Computed values

Within one-shot HSE06 on r2SCAN+rVV10 orbitals and geometries, a free-standing (001) film of 6 cation layers cut from tetragonal (P42/nmc) HfO2 (indexed on a 3.6 × 3.6 × 5.2 Å cell, with 1 × (O replaced by NH) on each face per 25 Å² cell) (remark: not checked against measurements; it may have no barrier to the lower form; sensitive to the arrangement of H; only metastable; the k-mesh can miss a band edge) is found to have a mean electron affinity χ of the two faces, referenced to the bulk conduction band minimum of 1.65 eV.
W single atom on a free-standing 1H-MoTe2 monolayer with a single O-for-Te substitution in the top Te layer was studied in r2SCAN+rVV10 (remark: this method missed its lab check), where its binding energy at the global-minimum site with respect to the free atom, positive if bound equals 5.73 eV, its energy at the most stable site relative to bulk W equals 2.63 eV and its energy at the most stable site relative to an adatom on the pristine sheet equals -4.08 eV.
the gas-phase dissociative ionization e⁻ + AuMe3(PMe3) → AuMe3⁺ + PMe3 + 2 e⁻ was studied in r2SCAN-D4//ωB97X-D3(BJ) (remark: not checked against measurements), where its thermodynamic threshold (T = 0 K) equals 9.76 eV.
SiH2Cl2 adsorbed on bare β-Ga2O3(010) (coverage 0.73 per nm², intact) was studied in r2SCAN+rVV10 (remark: the surface is metastable, as it has a lower form; at best metastable, as a reacted form is lower in r2SCAN+rVV10), where its Bader net charge on the adsorbed molecule or its fragments equals 0.24 e and its shift in the local vacuum level above the surface upon adsorption equals -0.12 eV.
Within r2SCAN+rVV10//rev-vdW-DF2, loss of one H atom from adsorbed CH3CC to the surface, forming CH2CC* and H*, on Si-terminated MoSi2(112) in the tetragonal phase (remark: the same calculation in rev-vdW-DF2 missed its lab check; the surface itself rearranges) is found to have a reaction barrier measured from the adsorbed reactant of 1.88 eV.
Within transition-state theory on optB88-vdW//r2SCAN+rVV10 (no better than guessing on published processes), the initial uptake of tricarbonyl(trimethylenemethane)ruthenium after the inhibitor butanal (100 Pa; a layer with a one-molecule gap in each cell wherever it stays) on clean TiN(100) vs. amorphous Si3N4 (4.3 NH2/nm², 4.3 NH/nm²) (10 Pa precursor partial pressure) (remark: r2SCAN+rVV10 missed its lab check on sticking probabilities; first steps on ideal surfaces, not a film's selectivity; one patch of a glass that a learned potential made; the limits are for a further step that takes 1 s or no time; the slab has a lower form; this approach missed its lab check on selectivity; uptake on TiN(100) is rough) is found to have a lower limit of the base-10 logarithm of the rate of uptake on TiN(100) relative to that on Si3N4 at 150 °C of -19.0, a lower limit of the base-10 logarithm of the rate of uptake on TiN(100) relative to that on Si3N4 at 250 °C of -15.7, a lower limit of the base-10 logarithm of the rate of uptake on TiN(100) relative to that on Si3N4 at 350 °C of -13.5, an upper limit of the common logarithm of the ratio of the uptake rate on the (100) surface of TiN to that on Si3N4 at 150 °C of -14.1, an upper limit of the common logarithm of the ratio of the uptake rate on the (100) surface of TiN to that on Si3N4 at 250 °C of -10.3 and an upper limit of the common logarithm of the ratio of the uptake rate on the (100) surface of TiN to that on Si3N4 at 350 °C of -9.0.
Al(CH3CH(CH2)CH3)(Me-amd)* → Al(CH3CH(CH2)CH3)* + Me-amd* on the Al/Rh-terminated RhAl(110) surface (Me-amd: N,N'-dimethylacetamidinate) was studied in rev-vdW-DF2 (remark: this method missed its lab check; DFT didn't follow the whole path), where its reaction barrier measured from the adsorbed reactant equals 0.51 eV.
Within r2SCAN ΔSCF on r2SCAN+rVV10 geometries, a Si atom (bonded to H, and to 2 Si and 2 Ti of the surface) of intact adsorbed Si2H6 on bare, unpassivated (001) surface of the C54 polymorph of TiSi2 (coverage 0.64 × 10¹⁴ cm⁻²) (remark: its lab check passed, but had no case like this; the thin slab distorts; the surface is metastable, as it has a lower form; partly dissociated, with a bond stretched by over 18%; at best metastable, as a reacted form is lower) is found to have a Si 2p3/2 core-level binding energy relative to EF (calibrated against one experimental peak) of 99.81 eV, a ΔBE(Si 2p3/2) vs. the substrate peak of 0.84 eV, a Si 2p3/2 core-level shift excluding final-state screening, relative to the same line of the substrate of 0.60 eV and a relaxation contribution to the Si 2p3/2 chemical shift with respect to the substrate peak of 0.24 eV.